DFT results

arsenic telluride (P2_1/c, no. 14) by r2SCAN+rVV10 -> first-step gravimetric O2 capacity 9.0 %
UOF (P4/nmm, no. 129) by r2SCAN meta-GGA -> calculated minimum direct band gap 0.13 eV
YAg2BiSe4 (Imma, no. 74) by HSE06 hybrid DFT -> calculated minimum direct band gap 1.76 eV
LuRe2 (P6_3/mmc, no. 194) by r2SCAN meta-GGA -> formation energy from the elements -0.34 eV per atom
Li3Mg2Cu2Al (I-4m2, no. 119) by r2SCAN meta-GGA -> magnetic moment per atom 0.00 μB per atom
W2FeB6 (R-3m, no. 166) by r2SCAN meta-GGA -> highest magnetic moment on any atom 2.13 μB, magnetisation μ_0M 0.00 T, Fermi-level spin polarization magnitude 0.0 %, E(lowest non-FM order) − E(FM) -11 meV per magnetic atom
Cs4MnS4 (P2/m, no. 10) by r2SCAN meta-GGA -> highest magnetic moment on any atom 4.08 μB, magnetisation μ_0M 0.00 T, E(lowest non-FM order) − E(FM) -182 meV per magnetic atom
Cs4Pb4Sn5 (Cm) by DFT (PBE) -> formation energy from the elements -0.23 eV per atom
thorium nitride iodide (P4/nmm, no. 129) by HSE06 hybrid DFT -> calculated minimum direct band gap 3.61 eV
NaLaEuF6 (P3) by r2SCAN+U, with Eu²⁺ and U = 5 eV -> lowest empty 4f level in r2SCAN+U 15.6 eV, energy position of the topmost occupied 4f state from r²SCAN+U 4.7 eV
Co6IrPd (Fm-3m, no. 225), transition: Curie by PBE force theorem -> Curie–Weiss temperature from the magnetic force theorem 1271 K, force-theorem magnon bandwidth 519 meV, spin-wave stiffness constant (magnetic force theorem) 456 meV Å²
Si2N3H3F2 (Fdd2, no. 43) by r2SCAN meta-GGA -> crystal density 2.13 g/cm³, E_compound − E_competing phases 63 meV/atom, crystal binding energy relative to isolated atoms 4.70 eV per atom